First-principles data

r2SCAN meta-GGA gives an O atom (bonded to 3 Ga; 2.42 Å from the defect) at interstitial H (charge +1; as a hydroxyl; nearest metals Ga at 2.5 Å, Ga at 2.6 Å, Ga at 2.9 Å, Ga at 3.0 Å and Ga at 3.3 Å) in amorphous form of Ga₂O₃ (remark: such values missed their lab check; a learned potential made the glass) a ¹⁷O quadrupolar coupling constant C_Q of 5.27 MHz and an electric-field-gradient (EFG) asymmetry η of 0.48.
scalar-relativistic r²SCAN predicts that an isolated neutral Ti–Ta atom pair (lowest electronic state found, spin-unrestricted) has a ⟨S²⟩ at 0.7 Å of 0.75, a ⟨S²⟩ at 0.8 Å of 0.76, a ⟨S²⟩ at 0.9 Å of 0.75, a ⟨S²⟩ at 1 Å of 0.75, a ⟨S²⟩ at 1.1 Å of 0.76 and a ⟨S²⟩ at 1.2 Å of 0.75.
r²SCAN+rVV10 predicts that rock salt ZnO with Ca on 8.33% of the cation sites (stress-free, one quasi-random Zn44Ca4O48 cell) (remark: not checked against measurements) has a lattice constant a of 4.299 Å.
LAK on r²SCAN geometries predicts that a Zn atom (bonded to 4 O; to 5 O without the defect; 2.37 Å from the defect) at an O vacancy holding two H (charge +2; as one H on metal and a hydroxyl; the missing O was bonded to 1 In, 1 Ga and 2 Zn; nearest metals Ga at 1.8 Å, Zn at 2.1 Å, In at 2.5 Å, Zn at 2.9 Å and Zn at 3.5 Å) in amorphous In-Ga-Zn oxide (In:Ga:Zn = 4:2:3) (remark: such values missed their lab check; a learned potential made the glass) has a zinc-67 quadrupolar coupling C_Q of -14.4 MHz.
transition-state theory on optB88-vdW//r²SCAN+rVV10 predicts that Mo(C6H6)2 adsorbed on a full inhibitor layer of bis(dimethylamino)dimethylsilane (bound by SiMe2(NMe2)2 → SiC6H17N2* + ½ H2; 2.0 per nm²), less one molecule per cell, on clean Mo(110) (1.54 nm² cell) (remark: not checked against measurements; a structure isn't fully relaxed; its electronic state is in doubt; the inhibitors move aside, over an unknown barrier; with estimated vibrations) has an activation energy of non-dissociative desorption at 250 °C (Arrhenius) of 2.67 eV, a log10(k_des/s⁻¹) for molecular desorption at 150 °C of -14.0, a log10(k_des/s⁻¹) for molecular desorption at 250 °C of -7.9 and a log10(k_des/s⁻¹) for molecular desorption at 350 °C of -3.8.
r²SCAN-D4//ωB97X-D3(BJ) predicts that the gas-phase dissociation Nb(NtBu)Cl2 → NbCl2 + NtBu (remark: not checked against measurements) has a BDE at 0 K of 5.29 eV.
ωB97M-V/SMD//B3LYP-D4 gives the second intermediate in the aqueous cleavage of the Si-N bond of Si(OH)3-NHBH2 (a cluster model of SiBN) by HF with H3O⁺ (3 further explicit waters, etchant at 1 mol/L, its parts already together, associative path; at this point: adduct) a Wiberg bond index (WBI) for the Si-N bond to the departing group of 0.46, an IAO net charge q(Si) of the central atom of 1.94 e, a partial charge on the leaving nitrogen from intrinsic atomic orbital analysis of -0.85 e and a Wiberg index of the Si–F bond just formed of 0.53.
scalar-relativistic r²SCAN predicts that an isolated neutral Li–Ar atom pair (lowest electronic state found, the interaction energy over the bare nuclei's repulsion) (remark: not checked against measurements) has a V(r)/[Z₁Z₂e²/(4πε₀r)] at a separation of 0.25 Å of 0.292, a V(r)/[Z₁Z₂e²/(4πε₀r)] at a separation of 0.3 Å of 0.244, a V(r)/[Z₁Z₂e²/(4πε₀r)] at a separation of 0.35 Å of 0.202, a V(r)/[Z₁Z₂e²/(4πε₀r)] at a separation of 0.4 Å of 0.167, a V(r)/[Z₁Z₂e²/(4πε₀r)] at a separation of 0.45 Å of 0.139 and a V(r)/[Z₁Z₂e²/(4πε₀r)] at a separation of 0.5 Å of 0.117.